First-principles data

* Ni2PrB2C [I4/mmm, No. 139], +1.2% biaxial strain parallel to (110): SevenNet-0 (machine-learned potential) strain-induced change in total energy 3.133 meV per atom, mean biaxial stress (tension positive) 3.600 GPa
* V2WNbO8 [P2/m, No. 10], uniaxial strain ε = -1.5% along [100]: MACE-MPA-0 (machine-learned potential) (remark: doubtful: it relaxed to a cell whose proportions differ from the given one's by over 8%) strain-induced change in total energy 0.882 meV per atom, uniaxial stress (tension positive) -1.613 GPa
* cubic Laves phase LuAl2 [Fd-3m], +1.5% biaxial strain in the (001) plane: PET-MAD-S 1.6 (machine-learned potential) strain-induced change in total energy 4.928 meV per atom, mean biaxial stress (tension positive) 2.733 GPa
* HgZnTe2 [P-4m2, No. 115], +0.5% biaxial strain parallel to (001): WC strain-induced change in total energy 0.159 meV per atom, mean biaxial stress (tension positive) 0.250 GPa
* AlN (aluminum nitride) [P63/mmc, No. 194], uniaxial strain ε = +1.5% along [11-20]: MEAM (force field) strain-induced change in total energy 2.581 meV per atom, uniaxial stress (tension positive) 6.028 GPa
* α-germanium monotelluride, +1.6% biaxial strain in (0001), no Poisson relaxation: DFT (PBEsol) strain-induced change in total energy 4.826 meV per atom, mean biaxial stress (tension positive) 1.872 GPa
* In2Ga3P2As3 [Imm2], -1.5% uniaxial strain along [001]: CHGNet 0.3.0 (machine-learned potential) strain-induced change in total energy 0.376 meV per atom, uniaxial stress (tension positive) -0.291 GPa
* luzonite-type GaIn3As4 [P-43m, No. 215], -4.5% [110] uniaxial strain, lateral dimensions fixed: PET-OMAD-S (machine-learned potential) strain-induced change in total energy 17.51 meV per atom, uniaxial stress (tension positive) -4.788 GPa
* AlGa2BAs4 [P3m1, No. 156], uniaxial strain ε = -4.5% along [1-100]: GFN1-xTB (tight binding) strain-induced change in total energy 12.28 meV per atom, uniaxial stress (tension positive) -4.229 GPa
* Ge5Si3 [R3m], -1.5% biaxial strain in the (0001) plane: PET-OMat-S (machine-learned potential) strain-induced change in total energy 5.425 meV per atom, mean biaxial stress (tension positive) -2.642 GPa
* In4PAs2Sb [Cm, No. 8], -2.25% biaxial strain parallel to (001): DFT (PBEsol) strain-induced change in total energy 8.987 meV per atom, mean biaxial stress (tension positive) -2.094 GPa
* orthorhombic ruthenium diboride, -2.4% [100] uniaxial strain, lateral dimensions fixed: PET-MAD-S 1.6 (machine-learned potential) strain-induced change in total energy 7.713 meV per atom, uniaxial stress (tension positive) -11.85 GPa
* Hg2Cd4SSe5 [P3m1, No. 156], uniaxial strain ε = +1% along [0001]: DFT-LDA strain-induced change in total energy 0.512 meV per atom, uniaxial stress (tension positive) 0.668 GPa
* Cd2Mg2SeTe3 [Fmm2, No. 42], +2.4% biaxial strain parallel to (001): DFT (PBEsol) strain-induced change in total energy 3.986 meV per atom, mean biaxial stress (tension positive) 0.842 GPa
* SnZrPb2O6 [Amm2, No. 38], -2% biaxial strain parallel to (100): DFT (PBEsol) strain-induced change in total energy 10.70 meV per atom, mean biaxial stress (tension positive) -6.050 GPa
* monoclinic NiP2 [C2/c], -0.8% biaxial strain in the (100) plane: DFT (PBEsol) strain-induced change in total energy 2.536 meV per atom, mean biaxial stress (tension positive) -3.541 GPa
* MgSe2O5 (magnesium diselenite) [C2/c, No. 15], +2.4% [001] uniaxial strain, lateral dimensions fixed: DFT (PBEsol) strain-induced change in total energy 0.757 meV per atom, uniaxial stress (tension positive) 1.141 GPa
* MoWO6 [Amm2, No. 38], -2% biaxial strain parallel to (001): revPBE strain-induced change in total energy 9.390 meV per atom, mean biaxial stress (tension positive) -5.027 GPa
* MoWNbSi6 [Fmm2, No. 42], -2.4% biaxial strain parallel to (001): r2SCAN meta-GGA (remark: doubtful) strain-induced change in total energy 30.39 meV per atom
* orthorhombic tridymite (silicon dioxide) [C2221, No. 20], -2% biaxial strain parallel to (001): PBE+D3(BJ) strain-induced change in total energy 2.863 meV per atom, mean biaxial stress (tension positive) -1.707 GPa
* Ta3Nb2N5 [Amm2], +1% biaxial strain in the (001) plane, other dimensions held: PET-OMAD-S (machine-learned potential) strain-induced change in total energy 4.858 meV per atom, mean biaxial stress (tension positive) 7.287 GPa
* CdKSb [P4/nmm, No. 129], uniaxial strain ε = +0.75% along [110]: r2SCAN+SOC strain-induced change in total energy 0.214 meV per atom, uniaxial stress (tension positive) 0.282 GPa
* γ-germanium(IV) nitride [Fd-3m, No. 227], +1.5% biaxial strain in (001), no Poisson relaxation: r2SCAN meta-GGA strain-induced change in total energy 7.609 meV per atom, mean biaxial stress (tension positive) 7.903 GPa
* RhSi (rhodium silicide) [P21/c, No. 14], uniaxial strain ε = -1.2% along [001]: PET-OMAD-S (machine-learned potential) strain-induced change in total energy 1.146 meV per atom, uniaxial stress (tension positive) -2.378 GPa
* La2TaSbO8 [Cm], +1% biaxial strain in the (010) plane: r2SCAN meta-GGA (remark: doubtful: it includes the strain energy of another functional's geometry) strain-induced change in total energy 0.202 meV per atom
* Zr2HfLi [Pmm2, No. 25], uniaxial strain ε = +1.5% along [001]: MACE-MPA-0 (machine-learned potential) strain-induced change in total energy 0.844 meV per atom, uniaxial stress (tension positive) 0.878 GPa
* NbIr2BiS8 [Pmn21, No. 31], +1% biaxial strain parallel to (001): PBE+D3(BJ) strain-induced change in total energy 2.353 meV per atom, mean biaxial stress (tension positive) 1.859 GPa
* AlMo3 [Immm, No. 71], under +1.5% shear between [010] and [001]: EAM (force field) strain-induced change in total energy 0.865 meV per atom, shear stress σ_s 1.145 GPa
* NbTa2CN2 [Imm2, No. 44], -2% biaxial strain parallel to (001): PET-OMat-S (machine-learned potential) strain-induced change in total energy 16.96 meV per atom, mean biaxial stress (tension positive) -11.84 GPa
* rhombohedral Sb [R-3m], -2.25% uniaxial strain along [1-100]: WC strain-induced change in total energy 3.021 meV per atom, uniaxial stress (tension positive) -1.440 GPa
* TiSnPb2O6 [I4/m, No. 87], -2% biaxial strain parallel to (100): PET-MAD-S 1.6 (machine-learned potential) strain-induced change in total energy 10.17 meV per atom, mean biaxial stress (tension positive) -6.586 GPa
* Al4Ga3P2As5 [Cm, No. 8], -3% biaxial strain in (010), no Poisson relaxation: PET-OMat-S (machine-learned potential) strain-induced change in total energy 22.82 meV per atom, mean biaxial stress (tension positive) -5.646 GPa